First-principles data

## orthorhombic Hf3TiN in Amm2, no. 38
optB86b-vdW results
remark: doubtful: it includes the strain energy of another functional's geometry
formation energy: -0.79 eV per atom

## triclinic ordered Sn0.5Ge0.125Si0.375 in P1, no. 1
HLE17 results
density of states within about 0.4 eV of the Fermi level: 0.065 states/eV per atom

## tetragonal Mg3BN3 in P4/mmm, no. 123, (110) face, film thickness 4.4 Å
DFT-r2SCAN results
ionization potential: 4.29 eV

## rhombohedral Ba2RhNi2 in R-3m, no. 166, (10-10) face, film thickness 3.7 Å
DFT-PBEsol results
remark: doubtful: a label or description may not fit the structure that was computed
distance between the film's outermost nuclei: 5.715 Å

## trigonal Pd4Cu3Ga2 in P-3m1, no. 164, (10-10) face, film thickness 3.6 Å
DFT-r2SCAN results
surface energy: 1.61 J/m²

## cubic Ba3Ru4Ga4 in I-43m, no. 217
DFT-PBEsol results
formation energy: -0.22 eV per atom

## hexagonal Hf3Pd3Zn2 in P6_3/mcm, no. 193
r2SCAN-L results
remark: doubtful: the average over energy may be far from the value at the Fermi level itself, and can even change the other way
density of states within about 0.4 eV of the Fermi level: 0.629 states/eV per atom

## triclinic K2In2I5Br in P1, no. 1
HISS+SOC results
energy of mixing from KInI3 and KInBr3 in the R3 structure: 4.031 meV/atom

## Mn4OsSi in P2/m
SevenNet-0 (machine-learned potential) results
volume: 11.8 Å³ per atom

## monoclinic WTaAs3 in C2/m, no. 12, (100) face, film thickness 11.0 Å
DFT-r2SCAN results
surface energy: 0.67 J/m²

## CaSc2Zn9 in C2/m, neutral Zn vacancy (site 1 of 4), 36-atom cell, from the pure elements
DFT-HSE06 results
remark: doubtful: it includes the strain energy of another functional's geometry
formation energy: 1.69 eV

## triclinic Al4In2N5As in P1, no. 1
MACE-MPA-0 (machine-learned potential) results
formation energy: -0.74 eV per atom

## orthorhombic SrIrIn4 in Pmma, no. 51, indium-site lead (Pb_In) (next to 2 Ir), on 1 of 16 sublattice sites
r2SCAN+rVV10 results
remark: doubtful: it includes the strain energy of another functional's geometry
substitution energy: 0.80 eV

## Sc4FeGa3 in P4/mmm, (110) surface, 4.5 Å film
DFT-r2SCAN results
surface energy: 1.37 J/m²

## GaAlSb2 in C222, neutral Ga interstitial, 24-atom cell, from the pure elements
DFT-HSE06 results
remark: doubtful: it includes the strain energy of another functional's geometry
formation energy: 2.20 eV

## Ti2Pt in I4/mmm, (100) surface, 9.4 Å film
DFT-r2SCAN results
surface energy: 2.38 J/m²